According to DFT-r2SCAN, NaPtNpO<sub>6</sub> (space group P-31c) has a calculated band gap E<sub>g</sub> of 0.5 eV. At the DFT-r2SCAN level, Tb<sub>4</sub>Co<sub>3</sub>Ga<sub>16</sub> (space group P4/mmm) shows an imaginary part of the interband dielectric function at 3 eV of 24 and an imaginary part of the interband dielectric function at 5 eV of 8.7. At the DFT-r2SCAN level, Nb<sub>2</sub>PdSn (space group P2<sub>1</sub>/m) shows a ⟨V<sub>Bader</sub>⟩(Nb) of 16.8 Å^3, a ⟨V<sub>Bader</sub>⟩(Pd) of 19.6 Å^3 and a ⟨V<sub>Bader</sub>⟩(Sn) of 19.7 Å^3. At the DFT-r2SCAN level, HfNb<sub>6</sub>Sn<sub>6</sub> (space group P6/mmm) shows a K<sub>0</sub> of 120 GPa. According to DFT-r2SCAN, HoCu4In (space group F-43m, cubic) has a Re(ε) at 633 nm of -21 and an imaginary dielectric function ε<sub>2</sub>(633 nm) of 40. At the r2SCAN+rVV10 level, MgSn<sub>2</sub>Sb<sub>2</sub> (space group Cmc2<sub>1</sub>) shows a CIE L* of 85, an a* value of -1, a b* (CIELAB color) of -2 and a metric chroma C*<sub>ab</sub> of 2. According to DFT-r2SCAN, Au<sub>4</sub>AlP<sub>10</sub> (space group R3m) (remark: metallic, and in good metals electrons carry most of the heat) has a B/G of 1.99, a longitudinal sound velocity of 4.85 km s⁻¹, a v<sub>t</sub> of 2.66 km s⁻¹, an average sound velocity of 2.97 km s⁻¹, a T<sub>Debye</sub> of 333 K and a κ<sub>L</sub>,min of 0.80 W/m-K. According to DFT-r2SCAN, La<sub>2</sub>Ni<sub>4</sub>BiSb<sub>3</sub> (space group P-4m2) has a La 5d contribution to N(E<sub>F</sub>) in states per eV per La atom of 0.42, a La 4f contribution to N(E<sub>F</sub>) in states per eV per La atom of 0.085, a Ni 3d contribution to N(E<sub>F</sub>) in states per eV per Ni atom of 0.52, a Bi 6s contribution to N(E<sub>F</sub>) in states per eV per Bi atom of 0.028, a Bi 6p contribution to N(E<sub>F</sub>) in states per eV per Bi atom of 0.26 and a Sb 5s contribution to N(E<sub>F</sub>) in states per eV per Sb atom of 0.027.